Calculated properties

According to PBE+D3(BJ), ordered SnS₁.₂₅Se₀.₇₅ in Pm has a volume of 24 Å³/atom.